Calculated properties

YScO3 (Pnma), Sc on Y's site, in the growth that favours it most; r2SCAN with HSE06 band edges (remark: further charges may be stable); formation energy E_f of the defect with charge 0 for a Fermi level at the top of the valence band 0.66 eV; formation energy E_f of the defect with charge -1 for a Fermi level at the top of the valence band 6.09 eV; formation energy E_f of the defect with charge -2 for a Fermi level at the top of the valence band 11.85 eV
beta-tin tetraborate, In substituting for Sn, at the allowed chemical potentials that minimize its formation energy; r2SCAN with HSE06 band edges; formation energy E_f of the defect with charge +1 for a Fermi level at the top of the valence band -0.30 eV; formation energy E_f of the defect with charge 0 for a Fermi level at the top of the valence band 1.13 eV; formation energy E_f of the defect with charge -1 for a Fermi level at the top of the valence band 3.38 eV
Mg6TiO8 (Fm-3m), N on O's site, site 24e at 0.23 0 0, in the growth that favours it most; r2SCAN with HSE06 band edges; formation energy E_f of the defect with charge +3 for a Fermi level at the top of the valence band 1.25 eV; formation energy E_f of the defect with charge +2 for a Fermi level at the top of the valence band 1.08 eV; formation energy E_f of the defect with charge +1 for a Fermi level at the top of the valence band 1.62 eV; formation energy E_f of the defect with charge 0 for a Fermi level at the top of the valence band 2.89 eV; formation energy E_f of the defect with charge -1 for a Fermi level at the top of the valence band 5.18 eV
palladium diphosphide (PdP2) (C2/c), As substituting for P, at the allowed chemical potentials that minimize its formation energy; r2SCAN with HSE06 band edges; formation energy E_f of the defect with charge 0 for a Fermi level at the top of the valence band 0.16 eV
laurionite-type lead hydroxyiodide, missing Pb atom, chemical potential limit: equilibrium with host decomposition phases; r2SCAN with HSE06 band edges; formation energy E_f of the defect with charge +2 for a Fermi level at the top of the valence band 2.39 eV; formation energy E_f of the defect with charge +1 for a Fermi level at the top of the valence band 3.05 eV; formation energy E_f of the defect with charge 0 for a Fermi level at the top of the valence band 3.28 eV; formation energy E_f of the defect with charge -1 for a Fermi level at the top of the valence band 3.86 eV; formation energy E_f of the defect with charge -2 for a Fermi level at the top of the valence band 4.68 eV
Hg2Ge2AsP3 (C2), P-on-As antisite defect, at the allowed chemical potentials that minimize its formation energy; r2SCAN with HSE06 band edges (remark: Its formation energy is below zero at every Fermi level, so either the crystal takes up this defect in bulk, or a competing phase that would limit it isn't listed); formation energy E_f of the defect with charge 0 for a Fermi level at the top of the valence band -0.11 eV
Li2O (Fm-3m), Li vacancy, in the growth that favours it most; r2SCAN with HSE06 band edges (remark: further charges may be stable); formation energy E_f of the defect with charge 0 for a Fermi level at the top of the valence band 1.07 eV; formation energy E_f of the defect with charge -1 for a Fermi level at the top of the valence band 2.67 eV
GaAl3N4 (Pm), Si substituting for Ga, at the allowed chemical potentials that minimize its formation energy; r2SCAN with HSE06 band edges; formation energy E_f of the defect with charge +1 for a Fermi level at the top of the valence band -2.75 eV; formation energy E_f of the defect with charge 0 for a Fermi level at the top of the valence band 2.13 eV
Mg3Te2Se (Cc), F on Te's site, site 4a at 0.39 0.08 0.14, in the growth that favours it most; r2SCAN+rVV10 with HSE06 band edges; formation energy E_f of the defect with charge +1 for a Fermi level at the top of the valence band -0.28 eV; formation energy E_f of the defect with charge 0 for a Fermi level at the top of the valence band 2.11 eV; formation energy E_f of the defect with charge -1 for a Fermi level at the top of the valence band 4.57 eV; formation energy E_f of the defect with charge -2 for a Fermi level at the top of the valence band 8.37 eV
Zn4Te3Se (P-43m), N on Te's site, in the growth that favours it most; r2SCAN+rVV10 with HSE06 band edges; formation energy E_f of the defect with charge 0 for a Fermi level at the top of the valence band 2.51 eV; formation energy E_f of the defect with charge -1 for a Fermi level at the top of the valence band 2.59 eV
Zn2GaO2N (Cmc21), Si on Ga's site, in equilibrium with the phases into which the crystal would decompose; r2SCAN with HSE06 band edges; formation energy E_f of the defect with charge +1 for a Fermi level at the top of the valence band -2.11 eV; formation energy E_f of the defect with charge 0 for a Fermi level at the top of the valence band 0.50 eV
Mg6ZrO8 (Fm-3m), N substituting for O, Wyckoff 8c, x = 0.25, y = 0.25, z = 0.25, in the chemical potential limit that most favors the defect; r2SCAN with HSE06 band edges (remark: The perfect crystal gains by a distortion that a defect or a carrier set off in another calculation, so it is probably unstable at 0 K, and these numbers are for the undistorted form); formation energy E_f of the defect with charge +1 for a Fermi level at the top of the valence band 1.55 eV; formation energy E_f of the defect with charge 0 for a Fermi level at the top of the valence band 2.59 eV; formation energy E_f of the defect with charge -1 for a Fermi level at the top of the valence band 4.81 eV
MgB9N (R-3m), S substituting for N, at the allowed chemical potentials that minimize its formation energy; r2SCAN with HSE06 band edges; formation energy E_f of the defect with charge +1 for a Fermi level at the top of the valence band -0.26 eV; formation energy E_f of the defect with charge 0 for a Fermi level at the top of the valence band 2.08 eV
MgZnSe2 (Cm), vanadium substituting for Mg, 2a site (0.25, 0, 0.74), most favorable growth conditions for the defect; r2SCAN+rVV10 with HSE06 band edges; formation energy E_f of the defect with charge +3 for a Fermi level at the top of the valence band -0.03 eV; formation energy E_f of the defect with charge +2 for a Fermi level at the top of the valence band -0.46 eV; formation energy E_f of the defect with charge +1 for a Fermi level at the top of the valence band -0.48 eV; formation energy E_f of the defect with charge 0 for a Fermi level at the top of the valence band 1.25 eV; formation energy E_f of the defect with charge -1 for a Fermi level at the top of the valence band 4.61 eV
defect chalcopyrite zinc gallium selenide, N substituting for Se, at the allowed chemical potentials that minimize its formation energy; r2SCAN with HSE06 band edges (remark: further charges may be stable); formation energy E_f of the defect with charge +2 for a Fermi level at the top of the valence band 3.29 eV; formation energy E_f of the defect with charge +1 for a Fermi level at the top of the valence band 3.47 eV; formation energy E_f of the defect with charge 0 for a Fermi level at the top of the valence band 2.58 eV; formation energy E_f of the defect with charge -1 for a Fermi level at the top of the valence band 3.44 eV
Li2HPO3·H2O (P2_1/c), Mg substituting for Li, Wyckoff 4e, x = 0.19, y = 0.68, z = 0.61, equilibrated with the competing phases the compound would decompose into; r2SCAN+rVV10 with HSE06 band edges; formation energy E_f of the defect with charge +1 for a Fermi level at the top of the valence band -2.82 eV; formation energy E_f of the defect with charge -1 for a Fermi level at the top of the valence band 7.28 eV
Mg2HgZnS4 (I-42m), missing Mg atom, at the allowed chemical potentials that minimize its formation energy; r2SCAN with HSE06 band edges (remark: further charges may be stable); formation energy E_f of the defect with charge -2 for a Fermi level at the top of the valence band 4.98 eV
Al4(P2S6)3 (C2), O substituting for S, Wyckoff 4c, x = 0.08, y = 0.02, z = 0.76, in the chemical potential limit that most favors the defect; r2SCAN+rVV10 with HSE06 band edges (remark: further charges may be stable); formation energy E_f of the defect with charge 0 for a Fermi level at the top of the valence band 0.68 eV
Zn5SeS4 (I-4m2), S vacancy, site 4f at 0 0.5 0.65, in the growth that favours it most; r2SCAN with HSE06 band edges; formation energy E_f of the defect with charge +2 for a Fermi level at the top of the valence band -0.89 eV; formation energy E_f of the defect with charge +1 for a Fermi level at the top of the valence band 1.01 eV; formation energy E_f of the defect with charge 0 for a Fermi level at the top of the valence band 2.10 eV; formation energy E_f of the defect with charge -1 for a Fermi level at the top of the valence band 4.76 eV; formation energy E_f of the defect with charge -2 for a Fermi level at the top of the valence band 7.46 eV
C17H17NO4Zn (C2), missing N atom, chemical potential limit: equilibrium with host decomposition phases; r2SCAN+rVV10 with HSE06 band edges; formation energy E_f of the defect with charge +1 for a Fermi level at the top of the valence band 0.25 eV; formation energy E_f of the defect with charge 0 for a Fermi level at the top of the valence band 0.97 eV; formation energy E_f of the defect with charge -1 for a Fermi level at the top of the valence band 4.60 eV
Ag2InAlO4 (P-3m1), missing O atom, site 2d, (x, y, z) = (1/3, 2/3, 0.09), μ_i set by the compound's decomposition phases; r2SCAN with HSE06 band edges (remark: further charges may be stable); formation energy E_f of the defect with charge +1 for a Fermi level at the top of the valence band 1.79 eV; formation energy E_f of the defect with charge 0 for a Fermi level at the top of the valence band 2.60 eV
yttrium(III) telluride (Y2Te3) (R-3m), missing Y atom, at the allowed chemical potentials that minimize its formation energy; r2SCAN+rVV10 with HSE06 band edges (remark: further charges may be stable); formation energy E_f of the defect with charge +3 for a Fermi level at the top of the valence band 2.44 eV; formation energy E_f of the defect with charge +2 for a Fermi level at the top of the valence band 1.89 eV; formation energy E_f of the defect with charge +1 for a Fermi level at the top of the valence band 1.65 eV; formation energy E_f of the defect with charge 0 for a Fermi level at the top of the valence band 2.67 eV; formation energy E_f of the defect with charge -1 for a Fermi level at the top of the valence band 2.93 eV; formation energy E_f of the defect with charge -2 for a Fermi level at the top of the valence band 3.51 eV
CdZn3Se4 (P-43m), Zn-on-Cd antisite defect, at the allowed chemical potentials that minimize its formation energy; r2SCAN with HSE06 band edges; formation energy E_f of the defect with charge +2 for a Fermi level at the top of the valence band 0.90 eV; formation energy E_f of the defect with charge 0 for a Fermi level at the top of the valence band -0.10 eV
tetragonal double perovskite barium yttrium tantalate, Mg substituting for Y, at the allowed chemical potentials that minimize its formation energy; r2SCAN with HSE06 band edges; formation energy E_f of the defect with charge -1 for a Fermi level at the top of the valence band 2.06 eV